Calculated properties

1. amorphous HfO2 with 6.7 OH per 100 Å² of surface, reaction acetone → C3H5O* + H* (as an enolate), 1.19 nm² surface unit cell, gas-phase pressure of 10 Pa: transition-state theory on ωB97M-V//r²SCAN+rVV10 (remark: r2SCAN+rVV10 missed its lab check on sticking probabilities; one patch of a glass that a learned potential made; with estimated vibrations) log10 of the rate constant of the reaction from the adsorbed state in s⁻¹ (250 °C) 1.8
2. amorphous Al2O3 with 7.2 OH per 100 Å² of surface, reaction O-H* + Si3H8 → O-SiH(SiH3)2* + H2, 1.11 nm² surface unit cell, gas-phase pressure of 10 Pa: transition-state theory on r²SCAN+rVV10 (remark: this method missed its lab check on sticking probabilities; a higher saddle may lie on the way; an unconfirmed saddle; an upper limit; from a constrained structure, not a true saddle; includes a surface proton's move; one patch of a glass that a learned potential made; other bonds change too; the slab has a lower form) log10 of the rate constant of the reaction from the adsorbed state in s⁻¹ (250 °C) 1.5
3. bare TiN(100), reaction LaCp3 → C15H14La* + H* (by C-H scission, with the H going to the surface's N; LaCp3 = tris(cyclopentadienyl)lanthanum), 1.16 nm² cell, gas at 10 Pa: transition-state theory on optB88-vdW//r²SCAN+rVV10 (remark: r2SCAN+rVV10 missed its lab check on sticking probabilities; with estimated vibrations) log10 of the rate constant of the reaction from the adsorbed state in s⁻¹ (250 °C) 6.9
4. wurtzite-type CoO(0001) surface with a bridging OH coverage of 5.7 nm⁻² (model of the native oxide of Co), reaction [C2H5O]* + Ru(tmm)(CO)3 → [C2H5O]Ru(tmm)(CO)2* + CO (Ru(tmm)(CO)3 = tricarbonyl(trimethylenemethane)ruthenium) at a full inhibitor layer of ethanol (bound by EtOH + OH* → C2H5O* + H2O; 5.7 per nm²), less one molecule per cell,, 1.40 nm² surface unit cell, gas-phase pressure of 10 Pa: transition-state theory on rev-vdW-DF2//r²SCAN+rVV10 (remark: not checked against measurements; from a constrained structure, not a true saddle; other bonds change too; this method nearly closes the oxide's gap; with estimated vibrations) log10 of the rate constant of the reaction from the adsorbed state in s⁻¹ (250 °C) -18.7
5. bare Ru(0001), reaction SiH2(NEt2)2 → SiH(NEt2)2* + H* (SiH2(NEt2)2 = bis(diethylamino)silane) at a full inhibitor layer of butanethiol (bound by BuSH → C4H9S* + ½ H2; 5.7 per nm²), 1.57 nm² cell, gas at 10 Pa: transition-state theory on rev-vdW-DF2//r²SCAN+rVV10 (remark: not checked against measurements; a surface atom is drawn up, over an unknown barrier; from a constrained structure, not a true saddle; the inhibitors move aside, over an unknown barrier; with estimated vibrations) log10 of the rate constant of the reaction from the adsorbed state in s⁻¹ (250 °C) -47.6
6. OH-terminated a-MoO3 (4.1 OH/nm²) as a model for molybdenum native oxide, reaction MoCl5 → MoCl4* + Cl* at a full inhibitor layer of bis(dimethylamino)dimethylsilane (bound by SiMe2(NMe2)2 + H* → SiC4H12N* + C2H7N; 2.0 per nm²), less one molecule per cell,, 1.46 nm² surface unit cell, gas-phase pressure of 10 Pa: transition-state theory on HSE06-D3(BJ)//r²SCAN+rVV10 (remark: not checked against measurements; its electronic state is in doubt; one patch of a glass that a learned potential made; the reference layer relaxed to a lower form; the top may be a constrained point on the way into the layer; with estimated vibrations) log10 of the rate constant of the reaction from the adsorbed state in s⁻¹ (400 °C) 4.6
7. Si(110), with one H on each top Si atom, reaction Si-H* + HfCp(NMe2)3 → Si-Hf(NMe2)3* + CpH (HfCp(NMe2)3 = (cyclopentadienyl)tris(dimethylamido)hafnium), 1.25 nm² cell, gas at 10 Pa: transition-state theory on optB88-vdW//r²SCAN+rVV10 (remark: r2SCAN+rVV10 missed its lab check on sticking probabilities; with estimated vibrations) log10 of the rate constant of the reaction from the adsorbed state in s⁻¹ (250 °C) -9.1
8. amorphous SiO2 with 4.1 OH per 100 Å² of surface, reaction O-[C3H9Si]* + Si(OH)(OtBu)3 → O-Si(OtBu)3* + [C3H9Si]OH (Si(OH)(OtBu)3 = tris(tert-butoxy)(hydroxy)silane) at a full inhibitor layer of (dimethylamino)trimethylsilane (bound by SiMe3(NMe2) + H* → SiC3H9* + C2H7N; 2.8 per nm²), 1.45 nm² surface unit cell, gas-phase pressure of 10 Pa: transition-state theory on HSE06-D3(BJ)//r²SCAN+rVV10 (remark: not checked against measurements; from a constrained structure, not a true saddle; one patch of a glass that a learned potential made; the slab has a lower form; with estimated vibrations) log10 of the rate constant of the reaction from the adsorbed state in s⁻¹ (250 °C) -24.5